{"compound": "Y2Ir4Ge3Si", "space_group": "P-4m2", "system": "neutral Ir vacancy (site 3 of 3), 30-atom cell, from the pure elements", "method": "GGA-PBEsol", "defect formation energy [eV]": 1.40}
{"compound": "HfTi4N4", "space_group": "I4/m", "system": "neutral vacancy on the titanium sublattice, 36-atom cell, μi = μi(pure element)", "method": "r2SCAN+SOC", "remark": "doubtful: it includes the strain energy of another functional's geometry", "defect formation energy [eV]": 3.25}
{"compound": "Sc3PdCu8", "space_group": "P3m1", "system": "neutral palladium on the copper site (site 1 of 4), 36-atom cell, μi = μi(pure element)", "method": "PET-OMat-S (machine-learned potential)", "defect formation energy [eV]": -0.82}
{"compound": "ordered Ge0.3Si0.7", "space_group": "I-4m2", "system": "neutral vacancy on the silicon sublattice (site 4 of 4), 50-atom host supercell, Si-rich regime", "method": "DFT-LDA", "remark": "doubtful: it includes the strain energy of another functional's geometry", "defect formation energy [eV]": 3.14}
{"compound": "HfPd9Sn2", "space_group": "P4/mmm", "system": "neutral vacancy on the palladium sublattice (site 1 of 4), 24-atom cell, μi = μi(pure element)", "method": "DFT-LDA", "remark": "doubtful: it includes the strain energy of another functional's geometry", "defect formation energy [eV]": 2.61}
{"compound": "Ti4AuSiN2", "space_group": "P-6m2", "system": "neutral nitrogen on the silicon site, 32-atom cell, μi = μi(pure element)", "method": "PET-OMat-S (machine-learned potential)", "defect formation energy [eV]": 1.43}
{"compound": "Ba3GaO5", "space_group": "I4/mcm", "system": "neutral vacancy on the oxygen sublattice (6-fold site), 36-atom cell, μi = μi(pure element)", "method": "GGA-PBEsol", "defect formation energy [eV]": 0.42}
{"compound": "ordered Mg3Ga0.5Al0.5", "space_group": "P4/mmm", "system": "neutral gallium on the aluminum site, 64-atom cell, μi = μi(pure element)", "method": "DFT-LDA", "remark": "doubtful: it includes the strain energy of another functional's geometry", "defect formation energy [eV]": -0.36}
{"compound": "Ga7AlAs2Sb6", "space_group": "Cm", "system": "neutral Ga vacancy (site 4 of 5), 32-atom cell, from the pure elements", "method": "SevenNet-l3i5 (machine-learned potential)", "defect formation energy [eV]": 1.21}
{"compound": "LaY3Te4", "space_group": "Cmmm", "system": "neutral vacancy on the tellurium sublattice (next to 1 La and 5 Y), 48-atom cell, μi = μi(pure element)", "method": "r2SCAN+rVV10", "defect formation energy [eV]": 3.68}
{"compound": "Ir3PtGe4", "space_group": "Pm", "system": "neutral vacancy on the iridium sublattice (site 1 of 3), 32-atom cell, μi = μi(pure element)", "method": "r2SCAN+D3(BJ)", "remark": "doubtful: it includes the strain energy of another functional's geometry", "defect formation energy [eV]": 1.04}
{"compound": "Ti2TaW2N5", "space_group": "P3m1", "system": "neutral tantalum on the tungsten site (site 2 of 2), 40-atom cell, μi = μi(pure element)", "method": "r2SCAN meta-GGA", "defect formation energy [eV]": -2.37}